First-principles data

* tetragonal NbCo3Al2(110) surface (space group P4/mmm), 7.8 Å thin film: HSE density of states within about 0.2 eV of the Fermi level 0.583 states/eV per atom
* tetragonal V3Ni2(110) surface (space group I4/mmm), 3.5 Å thin film: r²SCAN density of states within about 0.2 eV of the Fermi level 1.361 states/eV per atom
* La3Te2S (space group P-3m1), (10-10) surface, 11.2 Å film: DFT-LDA density of states within about 0.2 eV of the Fermi level 0.833 states/eV per atom
* tetragonal MoRh2Al(110) surface (space group P4/mmm), 4.0 Å thin film: HSE density of states within about 0.2 eV of the Fermi level 0.825 states/eV per atom
* Zr2ZnAl (space group I4/mmm), (100) surface, 10.7 Å film: r2SCAN+SOC density of states within about 0.2 eV of the Fermi level 0.920 states/eV per atom
* rhombohedral FeCo4(0001) surface (space group R-3m), 8.0 Å thin film: optB88-vdW density of states within about 0.2 eV of the Fermi level 1.129 states/eV per atom, spin polarisation near the Fermi level -72.16 %, largest spin moment on one atom 2.619 μB
* tetragonal CaAuBi2 (space group P4/nmm): r²SCAN density of states within about 0.2 eV of the Fermi level 0.492 states/eV per atom
* CeSbTe, slab model of the (001) surface, ~9 Å thick, outermost Te replaced by Se: r²SCAN density of states within about 0.2 eV of the Fermi level 1.710 states/eV per atom, spin polarisation near the Fermi level 95.00 %, largest spin moment on one atom 0.979 μB